Calculated properties

* m-HfO2, H_i–N_i center, spin magnetic moments of 1 and 0 μB in charge states +1 and 0, respectively, metastable in charge state 0: HISS (remark: one charge is never the lowest (negative U); such values missed their lab check) photoluminescence linewidth at 0 K for recombination of a conduction-band electron with the defect in charge state +1 0.62 eV
* Si, Pt_Si–H_i center, spin state with total moment 0 μB for defect charge +1 and 1 μB for defect charge 0: DFT-r2SCAN (remark: such values missed their lab check) photoluminescence linewidth at 0 K for recombination of a conduction-band electron with the defect in charge state +1 0.06 eV, full width at half maximum of the emission band at 0 K for hole capture at charge 0 0.05 eV
* 4H-SiC, Ag_i center, spin magnetic moments of 1 and 0 μB in charge states +2 and +1, respectively, metastable in charge state +1: DD-r2SCAN (remark: such values missed their lab check) photoluminescence linewidth at 0 K for recombination of a conduction-band electron with the defect in charge state +2 0.37 eV
* beta-Si3N4, Y_Si center, spin state with total moment 1 μB for defect charge 0 and 0 μB for defect charge -1: DD-r2SCAN (remark: such values missed their lab check) photoluminescence linewidth at 0 K for recombination of a conduction-band electron with the defect in charge state 0 0.66 eV